{"compound": "reaction Si2* → 2 Si* on Si-terminated C54-TiSi2(111)", "method": "harmonic transition-state theory on rev-vdW-DF2", "remark": "this method missed its lab check on barriers; the saddle has no imaginary mode on a rigid slab; the surface itself rearranges", "log10 of the forward rate coefficient in s⁻¹ at 200 °C": 7.0, "log10 of the forward rate coefficient in s⁻¹ at 300 °C": 8.0, "log10 of the forward rate coefficient in s⁻¹ at 400 °C": 8.8}
{"compound": "reaction Ru(C2H5)Cp(CO)2* + O* → Ru(C2H5)Cp(CO)* + CO2* on Ru(10-15)", "method": "harmonic transition-state theory on RPBE//rev-vdW-DF2", "remark": "a lower path, on which other bonds change too, may exist; a much lower path may exist", "log₁₀(k_1/s⁻¹), forward step, per site with θ = 1 for each adsorbed reactant, T = 200 °C": -9.7, "log₁₀(k_1/s⁻¹), forward step, per site with θ = 1 for each adsorbed reactant, T = 300 °C": -5.6, "log₁₀(k_1/s⁻¹), forward step, per site with θ = 1 for each adsorbed reactant, T = 400 °C": -2.8, "log10 of the reverse rate coefficient in s⁻¹ per surface site at 300 °C, for unit coverages of the reacting species": -12.2}
{"compound": "reaction Ir(acac)2* + H* → Ir(acac)* + Hacac* on Si-terminated IrSi(011) (axes b < a < c)", "system": "Hacac: acetylacetone (enol), acac: acetylacetonate", "method": "harmonic transition-state theory on RPBE//rev-vdW-DF2", "remark": "a much lower path may exist; only an estimate, as no saddle converged", "log₁₀(k_1/s⁻¹), forward step, per site with θ = 1 for each adsorbed reactant, T = 200 °C": -5.7, "log₁₀(k_1/s⁻¹), forward step, per site with θ = 1 for each adsorbed reactant, T = 300 °C": -2.7, "log₁₀(k_1/s⁻¹), forward step, per site with θ = 1 for each adsorbed reactant, T = 400 °C": -0.5, "log10 of the reverse rate coefficient in s⁻¹ per surface site at 300 °C, for unit coverages of the reacting species": 0.3}
{"compound": "surface reaction CH3C(O)2CHC(CH3)O* + O* ⟶ CH3C(O)2CHC(CH2)O* + OH* on the Mo(110) slab", "method": "harmonic transition-state theory on rev-vdW-DF2", "remark": "this method missed its lab check on barriers; the barrier may be too low, as DFT didn't follow the whole path", "log₁₀(k_1/s⁻¹), forward step, per site with θ = 1 for each adsorbed reactant, T = 200 °C": 0.1, "log₁₀(k_1/s⁻¹), forward step, per site with θ = 1 for each adsorbed reactant, T = 300 °C": 2.3, "log₁₀(k_1/s⁻¹), forward step, per site with θ = 1 for each adsorbed reactant, T = 400 °C": 3.9, "log10 of the reverse rate coefficient in s⁻¹ per surface site at 300 °C, for unit coverages of the reacting species": 7.9}